## Ba2TiReO6 (space group Pmma)
r2SCAN+U results
maximum on-site magnetic moment: 1.13 μB
magnetization: 0.00 T
lowest energy among non-FM spin configurations, referenced to FM: -392.4 meV per magnetic atom